M06-SX gives trigonal Ga$_4$B$_2$P$_5$Sb [No. 156] a DOS within ~0.4 eV of E$_F$ of 0.067 states/eV per atom. SCAN predicts that HfTiMoPd [P4mm] (+2.4% biaxial strain in the (001) plane) has an atomic volume of 17 Å3/atom. PET-OMat-S (machine-learned potential) predicts that TaNiGa [P-62m] (-2% biaxial strain in the (0001) plane) has an elastic strain energy of 7.259 meV/atom and a mean biaxial stress (tension positive) of -4.126 GPa. HSE03 gives orthorhombic Co$_2$PdAl$_4$ [No. 44] a calculated band gap of 0.0 eV. TM predicts that monoclinic TiMo$_4$ [No. 12] (+3% (010) biaxial strain) has a DOS within ~0.2 eV of E$_F$ of 0.642 states/eV per atom. HSE06+BSE gives orthorhombic ScIn$_2$YN$_4$ [No. 25] (in the unit cell of ScGa$_2$YN$_4$) an index of refraction at 589 nm (excitons included) of 2.680. GFN1-xTB (tight binding) predicts that cubic AgCu$_7$ [No. 225] has an incompressibility of 82 GPa. PBEsol predicts that Cu2CdGeSe2Te2 [C2] (-2.4% biaxial strain in the (010) plane) has an atomic volume of 25 Å3/atom. SevenNet-0 (machine-learned potential) predicts that AgAuSnO2 [C2/c] has a heat of formation of -0.6 eV per atom. SCAN+rVV10 predicts that C2N4O4S3 [C2/c] (at 3 GPa) has a hole eff. mass (directional harmonic avg.) of 2.411 m₀. PBEsol predicts that monoclinic Au$_8$Zn$_2$Mg [No. 12] (in the unit cell of Au$_8$Zn$_2$Ga) has a calculated band gap of 0.0 eV. LDA gives rhombohedral Al$_7$P$_5$As$_2$ [No. 160] a calculated smallest valence-to-conduction band gap at the same k-point of 2.128 eV. HSE06 predicts that cubic TiAg$_2$Al [No. 225] has a DOS within ~0.2 eV of E$_F$ of 0.410 states/eV per atom, an average electron speed at the Fermi level of 5.385 10⁵ m/s, a G$_{Hill}$ of 32.26 GPa, an aggregate Young's modulus Y (VRH) of 89.00 GPa, an elastic tensor component C$_{11}$ of 132.2 GPa and an elastic tensor component C$_{12}$ of 118.5 GPa. PBEsol predicts that tetragonal TiMnIrPd [No. 131] has an elastic tensor component C$_{13}$ of 163.9 GPa, an elastic tensor component C$_{33}$ of 339.5 GPa, an elastic tensor component C$_{44}$ of 125.1 GPa, a maximum spin magnetic moment on a single atom of 2.913 μB, a Voigt-Reuss-Hill Poisson ratio ν$_{VRH}$ of 0.275 and a longitudinal wave velocity of the polycrystalline aggregate of 5.057 km s⁻¹. HSE06 gives monoclinic CaSc$_2$SiO$_6$ [No. 9] a calculated smallest valence-to-conduction band gap at the same k-point of 6.233 eV. LAK predicts that orthorhombic Hf$_2$RuPdP$_2$ [No. 40] (remark: doubtful: it includes the strain energy of another functional's geometry) has a heat of formation of -0.7 eV per atom.